{"formula": "hexagonal YZr₂Al₆", "sg": "P6/mmm", "xc": "r2SCAN", "interband ε2 at 0.5 eV": 34, "interband ε2 at 0.75 eV": 24, "interband ε2 at 1 eV": 20, "interband ε2 at 1.25 eV": 20, "interband ε2 at 1.5 eV": 20, "interband ε2 at 2 eV": 18}